Formula & Space group & Case & Functional & Remark & Result & measured \\
\hline
BaSrZr$_{2}$O$_{6}$ & P4/mmm & under 6 GPa pressure & HSE06@PBE & - & theoretical VBM–CBM gap 5.16 eV & - \\
ScHfFe$_{4}$ & F$\bar{4}$3m & - & PET-OMat-S (machine-learned potential) & - & enthalpy of formation -0.30 eV/atom & - \\
MoHfS4 & P-6m2 & - & DFT (LDA) & - & lowest Γ-point phonon frequency excluding acoustic modes (imaginary reported as negative) 28.85 cm⁻¹ & - \\
AgTlGe$_{2}$O$_{6}$ & R$\bar{3}$ & - & SCAN & doubtful & m$_{h}$* (harmonic average over directions) 2.362 m₀ & - \\
FeTl$_{2}$V$_{2}$O$_{8}$ & P4bm & - & PBE+U & - & cell length a 9.075 angstrom; c-axis length 5.676 angstrom & - \\
Zn$_{4}$Se$_{2}$STe & Pm & (010) in-plane biaxial strain of +1.5%, no out-of-plane cell relaxation & DFT-PBEsol & - & ⟨d$_{NN}$⟩ 2.433 angstrom; d$_{min}$(S–first shell) 2.352 angstrom; longest S–neighbour distance in the first coordination sphere 2.420 angstrom & - \\
BaSnO$_{2}$ & P4mm & - & SCAN & doubtful & m$_{h}$* (harmonic average over directions) 0.880 m₀ & - \\
HgCd2SeTe2 & I-4m2 & - & PET-OMat-S (machine-learned potential) & - & bulk modulus B 37 GPa & - \\
Cd$_{2}$HgTe$_{3}$ & C222 & biaxial ε$_{∥}$ = +2%, (001) plane & DFT-PBE & - & longest Te–neighbour distance in the first coordination sphere 2.896 angstrom; strain component in the direction normal to (001) -2.625 % & - \\
BiCl3 & - & sheet & PW91 & - & theoretical smallest direct gap 3.463 eV & - \\
Ba$_{2}$Sb$_{2}$O$_{5}$ & P2$_{1}$/c & biaxial ε$_{∥}$ = +2%, (001) plane & DFT-r2SCAN & - & electron effective mass m* 0.56 m₀ & - \\
Ge$_{3}$Si$_{2}$C & Imm2 & - & PBE+D3(BJ) & - & electronic density of states near the Fermi level (within about 0.2 eV) 0.086 states/eV per atom & - \\
K2MgHfO4 & C2/m & +2% uniaxial strain along [001] & GLLB-SC & - & electron effective mass m* 1.01 m₀ & - \\
LaBiAl2O6 & I-42m & - & HSE06@PBE & - & theoretical VBM–CBM gap 3.91 eV & - \\
In$_{5}$Bi$_{3}$ & I4/mcm & +1.5% uniaxial strain parallel to [110] & DFT-PBE & - & cell length a 8.472 angstrom; ρ$_{calc}$ 8.415 g/cm3; ⟨d$_{NN}$⟩ 3.259 angstrom; d$_{min}$(In–first shell) 3.208 angstrom; longest In–neighbour distance in the first coordination sphere 3.940 angstrom; average strain perpendicular to the loading direction -0.663 % & unstrained In5Bi3 (tetragonal, I4/mcm): a = 8.544, c = 12.68 Å \\
SnSi$_{4}$Ge$_{5}$ & I$\bar{4}$ & -0.8% uniaxial strain parallel to [001] & DFT-PBEsol & - & m$_{h}$* (harmonic average over directions) 0.137 m₀; strain energy 0.454 meV per atom; uniaxial stress (+ tensile, − compressive) -0.766 GPa & - \\